Calculated properties

Ti2Ag in I4/mmm, No. 139, -1% [001] uniaxial strain
functional: DFT-HSE06
calculated energy gap: 0.00 eV

TiTaAlN in P-6m2, No. 187
functional: PET-MAD-S 1.6 (machine-learned potential)
elastic modulus C44: 131.1 GPa
Poisson's ratio (Voigt–Reuss–Hill average): 0.206
polycrystalline longitudinal elastic wave velocity v_l: 6.102 km s⁻¹
v_t (polycrystal): 3.712 km s⁻¹
θ_D^el: 513.4 K

Fr2K2OBrCl in I4mm
functional: DFT-r2SCAN
maximum zone-centre vibrational frequency of the computational cell: 243.7 1/cm
Fr2K2OBr2–Fr2K2OCl2 mixing energy (I4/mmm endmembers as reference): 1.612 meV/atom

In3Ni2 in Immm, No. 71
functional: BEEF-vdW
calculated energy gap: 0.00 eV